Computed values

PdSi3P4 (space group I-42m) was studied in r²SCAN, where its electron effective mass in the ab plane equals 0.32 m₀ and its electron effective mass along c equals 2.1 m₀. Cl1 N3 Pr6 S4 (space group Pnma) was studied in r²SCAN, where its electron effective mass along b equals 0.95 m₀, its me* along a equals 1.9 m₀ and its electron effective mass along c equals 2.5 m₀. Cl1 La1 S1 (space group P2₁/c) was studied in r²SCAN+rVV10, where its electron effective mass along c equals 0.95 m₀, its electron effective mass along b equals 3.2 m₀ and its effective electron mass along a* equals 21 m₀. Within r²SCAN+rVV10, Sb2 Zn1 (space group P4₃2₁2) is found to have an electron effective mass in the ab plane of 0.34 m₀ and an electron effective mass along c of 2.3 m₀. As2 Au1 Na5 (space group R3̄m) was studied in r²SCAN, where its electron effective mass in the ab plane equals 0.47 m₀ and its electron effective mass along c equals 0.87 m₀. Within r²SCAN+rVV10, Bi1 Cl3 (space group Pnma) is found to have an electron effective mass along b of 0.51 m₀, an electron effective mass along c of 0.57 m₀ and a me* along a of 1.4 m₀. Within r²SCAN+rVV10, ordered Cd₀.₇₅Zn₀.₂₅Te (space group I4̄2m) is found to have an electron effective mass in the ab plane of 0.10 m₀ and an electron effective mass along c of 0.11 m₀. Within r²SCAN, CsHP2O6 (space group P-1) is found to have an effective electron mass at 23° to the [011] direction of 0.52 m₀, an electron mass in a direction 26° away from the perpendicular to the b–c plane of 0.53 m₀ and an effective electron mass at 11° to the [111̄] direction of 0.55 m₀.